* MgGa2O4 in R3m: GGA-PBEsol lowest zone-center optical phonon frequency (negative if imaginary) 127.0 cm⁻¹, lattice thermal conductivity (κxx + κyy + κzz)/3 at 300 K 17.45 W/mK, κ_lat ⊥ c at 300 K 17.56 W/mK, phonon thermal conductivity along the c-axis at 300 K 17.23 W/mK, isotropic average of the lattice thermal conductivity tensor at 300 K in the absence of isotopic disorder 17.59 W/mK; vs measured: MgGa2O4 (spinel, Fd-3m): thermal conductivity = 16.26 W/(m K) (single crystal, 298 K)
* B2NP in #156, at 4 GPa: r²SCAN lowest zone-center optical phonon frequency (negative if imaginary) 285.2 cm⁻¹
* SiSn in #8, at 1.5 GPa: r²SCAN lowest zone-center optical phonon frequency (negative if imaginary) 48.14 cm⁻¹
* CaPd2SiAs in #107: GGA-PBEsol lowest zone-center optical phonon frequency (negative if imaginary) 95.63 cm⁻¹, phonon-limited basal-plane resistivity at 300 K 42.17 uOhm cm, phonon contribution to the c-axis resistivity at 300 K 16.16 uOhm cm, λ 0.497, electronic mean free path at T = 300 K 5.613 nm